DFT results

Formula	System	Theory	Remark	Result
gas-phase fragmentation of SnHI⁺ to I⁺ and neutral SnH	-	ωB97M-V//ωB97X-D3(BJ)	not checked against measurements	0 K dissociation energy 4.21 eV
tetragonal (P42/nmc) Hf0.5Zr0.5O2 with Ba on 6.25% of the cation sites and compensating vacancies on 3.12% of the O sites	stress-free, one quasi-random Hf15Zr15Ba2O62 cell	r²SCAN+rVV10	not checked against measurements; the tetragonal cell is distorted, and is tetragonal only on average	mean optical dielectric constant 4.83
clean Cu(111)	reaction HfCp(NMe2)3 → C11H22HfN3* + H* (by C-H scission; HfCp(NMe2)3 = (cyclopentadienyl)tris(dimethylamido)hafnium) at a full inhibitor layer of benzotriazole (bound by benzotriazole → C6H4N3* + ½ H2; 4.7 per nm²), less one molecule per cell,, 1.48 nm² cell, gas at 10 Pa	transition-state theory on rev-vdW-DF2//r²SCAN+rVV10	not checked against measurements; a product has no bond to the surface, and might desorb; the inhibitors move aside, over an unknown barrier; with estimated vibrations	log10 of the site-normalised net rate (s⁻¹) at 150 °C, parallel reactions not considered -22.1; log10 of the site-normalised net rate (s⁻¹) at 250 °C, parallel reactions not considered -18.4; log10 of the site-normalised net rate (s⁻¹) at 350 °C, parallel reactions not considered -15.8
amorphous InZnO_x (In/Zn = 2/1)	O atom (neighbours Zn at 1.96 Å (which has 4 O), In at 2.08 Å (5 O), In at 2.11 Å (5 O); 2.92 Å from the defect) at an O vacancy (charge +1; the missing O was bonded to 3 In; nearest metals In at 1.5 Å, In at 1.9 Å, In at 3.4 Å, Zn at 3.5 Å and In at 3.5 Å)	r2SCAN	not checked against measurements; a learned potential made the glass; it may ionize in a larger cell; this form is never the stable one in HSE06	¹⁷O isotropic hfcc -21.4 MHz; principal ¹⁷O HFCC (smallest in magnitude) -14.9 MHz; intermediate-magnitude principal value of the ¹⁷O hyperfine tensor -15.2 MHz; largest-magnitude principal value of the ¹⁷O hyperfine tensor -34.0 MHz
clean Mo(110)	reaction Mo(cht)(CO)3 → Mo(cht)(CO)3* (between the inhibitors; Mo(cht)(CO)3 = tricarbonyl(cycloheptatriene)molybdenum) at a full inhibitor layer of trimethoxy(propyl)silane (bound by Si(nPr)(OMe)3 → SiC5H13O2* + CH2O* + ½ H2; 2.0 per nm²), 1.54 nm² cell	r²SCAN+rVV10	not checked against measurements; the inhibitors move aside, over an unknown barrier; the top may be a constrained point on the way into the layer	energy of the transition state with respect to the separated reactants 0.08 eV; activation energy Ea referenced to the adsorbed state 0.86 eV
gaseous Sc(SH)2⁻	singlet, anion of: bis(sulfanyl)scandium	ωB97X-D3(BJ)	-	Sc–S distance (center to ligand) 2.410 angstrom; S–Sc–S angle 162 deg
reduced-density amorphous InGaZnO4 (ρ = 4.75 g cm⁻³)	In atom (bonded to 4 O; 2.54 Å from the defect) at interstitial H (charge +1; as a hydroxyl; nearest metals In at 2.5 Å, In at 2.5 Å, Zn at 2.6 Å, In at 2.7 Å and In at 2.7 Å)	r2SCAN	such values missed their lab check, which had only other elements; a learned potential made the glass	¹¹⁵In quadrupole coupling C_Q (eQV_zz/h) -267 MHz; electric field gradient asymmetry parameter 0.50
amorphous In-Ga-Zn-O (In:Ga:Zn = 3:1:2)	O atom (bonded to 1 In and 3 Zn at 1.91 to 2.22 Å), defect-free, quenched sample 6	r2SCAN	such values missed their lab check; a learned potential made the glass	C_Q(¹⁷O) 4.33 MHz; electric field gradient asymmetry parameter 0.81
gas-phase reaction Al(CH3)ClI → Al(CH3)Cl + I	-	RPBE//PBE0-D3(BJ)	not checked against measurements	reaction enthalpy ΔrH at T = 298 K 305.9 kJ mol⁻¹
neutral Cr atom interacting with a neutral Se atom in vacuum	lowest electronic state found, head-on collision, by centre-of-mass energy	scalar-relativistic r²SCAN	not checked against measurements	r_min at 1000 eV 0.547 angstrom; r_min at 3000 eV 0.3842 angstrom
neutral Rh atom interacting with a neutral Hf atom in vacuum	lowest electronic state found, classical scattering by the repulsive part of the potential, by centre-of-mass energy	scalar-relativistic ωB97M-V	not checked against measurements	σMT(E = 100 eV) 4.67 Å²; σMT(E = 300 eV) 3.18 Å²; σMT(E = 1000 eV) 1.91 Å²; σMT(E = 3000 eV) 1.08 Å²
amorphous SiO2 film surface with an areal OH density of 4.1/nm²	MoCl5 adsorbed on a full inhibitor layer of pivalic acid (bound by tBuCOOH + OH* → C5H9O2* + H2O; 2.8 per nm²), less one molecule per cell,, 1.45 nm² cell, gas at 10 Pa	transition-state theory on HSE06-D3(BJ)//r²SCAN+rVV10	not checked against measurements; one patch of a glass that a learned potential made; the slab has a lower form; with estimated vibrations	log10 θeq of the intact molecule at 400 °C, neglecting reactions -5.2